Calculated properties

| Crystal | Space group | Theory | Result |
|---|---|---|---|
| Ca2YZn3 | P4/mmm | r2SCAN | average Bader volume per Ca atom 15.3 Å^3; average Bader volume per Y atom 17.9 Å^3; average Bader volume per Zn atom 31.3 Å^3 |
| LaCu9Zn3 | C2/m, #12 | r2SCAN | average Bader volume per La atom 20.3 Å^3; average Bader volume per Cu atom 13.6 Å^3; average Bader volume per Zn atom 12.9 Å^3 |
| Y2CSb | R-3m, #166 | r2SCAN | average Bader volume per Y atom 15.4 Å^3; average Bader volume per C atom 21.0 Å^3; average Bader volume per Sb atom 36.6 Å^3 |
| MgCdIn2Cl6 | P4mm, #99 | r2SCAN+rVV10 | average Bader volume per Mg atom 5.4 Å^3; average Bader volume per Cd atom 14.8 Å^3; average Bader volume per In atom 31.6 Å^3; average Bader volume per Cl atom 29.2 Å^3 |
| SrSbAs | Cm, #8 | r2SCAN+rVV10 | average Bader volume per Sr atom 19.6 Å^3; average Bader volume per Sb atom 35.5 Å^3; average Bader volume per As atom 31.1 Å^3 |
| Sr(OH)At | Pnma | r2SCAN | average Bader volume per Sr atom 19.7 Å^3; average Bader volume per O atom 17.7 Å^3; average Bader volume per H atom 3.2 Å^3; average Bader volume per At atom 54.0 Å^3 |
| Li3V2O4F2 | P21/m, #11 | r2SCAN+U | average Bader volume per Li atom 3.0 Å^3; average Bader volume per V atom 7.4 Å^3; average Bader volume per O atom 14.0 Å^3; average Bader volume per F atom 17.0 Å^3 |
| CaP4O11 | Cmce, #64 | r2SCAN | average Bader volume per Ca atom 12.2 Å^3; average Bader volume per P atom 3.0 Å^3; average Bader volume per O atom 17.7 Å^3 |
| Sc4C2Se | Cmcm | r2SCAN | average Bader volume per Sc atom 11.3 Å^3; average Bader volume per C atom 19.1 Å^3; average Bader volume per Se atom 28.6 Å^3 |
| cesium hydrosulfide | I4/m, #87 | r2SCAN+rVV10 | average Bader volume per Cs atom 35.7 Å^3; average Bader volume per H atom 5.9 Å^3; average Bader volume per S atom 33.9 Å^3 |
| monoclinic GaAlO3 | C2/m, #12 | r2SCAN | average Bader volume per Ga atom 8.2 Å^3; average Bader volume per Al atom 3.3 Å^3; average Bader volume per O atom 12.6 Å^3 |
| K14Ba2O9 | P-3, #147 | r2SCAN | average Bader volume per K atom 21.9 Å^3; average Bader volume per Ba atom 28.8 Å^3; average Bader volume per O atom 22.8 Å^3 |
| K2MgHfS4 | P2/m, #10 | r2SCAN | average Bader volume per K atom 20.3 Å^3; average Bader volume per Mg atom 5.9 Å^3; average Bader volume per Hf atom 12.5 Å^3; average Bader volume per S atom 31.0 Å^3 |
| Cs2BaInBr5 | Cmc21, #36 | r2SCAN+rVV10 | average Bader volume per Cs atom 40.1 Å^3; average Bader volume per Ba atom 28.2 Å^3; average Bader volume per In atom 35.4 Å^3; average Bader volume per Br atom 44.2 Å^3 |
| SmPdSn | Pnma, #62 | r2SCAN | average Bader volume per Sm atom 19.5 Å^3; average Bader volume per Pd atom 23.9 Å^3; average Bader volume per Sn atom 25.2 Å^3 |
| Y11Cu4In9 | Cmmm | r2SCAN | average Bader volume per Y atom 17.7 Å^3; average Bader volume per Cu atom 23.0 Å^3; average Bader volume per In atom 32.7 Å^3 |
| RbZn3(CO3)4 | R32, #155 | r2SCAN | average Bader volume per Rb atom 20.5 Å^3; average Bader volume per Zn atom 9.0 Å^3; average Bader volume per C atom 3.1 Å^3; average Bader volume per O atom 13.4 Å^3 |
| V3WIr4 | Pmmm | r2SCAN | average Bader volume per V atom 9.2 Å^3; average Bader volume per W atom 13.3 Å^3; average Bader volume per Ir atom 17.8 Å^3 |
| ScTiGa2 | P4/mmm, #123 | r2SCAN | average Bader volume per Sc atom 11.5 Å^3; average Bader volume per Ti atom 13.4 Å^3; average Bader volume per Ga atom 21.9 Å^3 |
| Ba2Mg12Au7 | P-6, #174 | r2SCAN | average Bader volume per Ba atom 27.6 Å^3; average Bader volume per Mg atom 7.7 Å^3; average Bader volume per Au atom 45.7 Å^3 |
| Ga3Bi | Pm-3m | r2SCAN | average Bader volume per Ga atom 20.7 Å^3; average Bader volume per Bi atom 28.1 Å^3 |
| Sr6Pd3Pt | P21/m, #11 | r2SCAN | average Bader volume per Sr atom 25.9 Å^3; average Bader volume per Pd atom 43.5 Å^3; average Bader volume per Pt atom 42.9 Å^3 |
| Mn3Co4As | I4/mmm | r2SCAN | average Bader volume per Mn atom 10.4 Å^3; average Bader volume per Co atom 11.8 Å^3; average Bader volume per As atom 14.6 Å^3 |
| Ag2Ti4O9 | C2/m, #12 | r2SCAN | average Bader volume per Ag atom 20.1 Å^3; average Bader volume per Ti atom 7.1 Å^3; average Bader volume per O atom 13.1 Å^3 |